1. CsCl-type RuV: revTPSS E_f -0.24 eV per atom